Computed values

Al$_2$Pt$_2$Co$_2$MnTi (#115) by r2SCAN → bulk modulus 181 GPa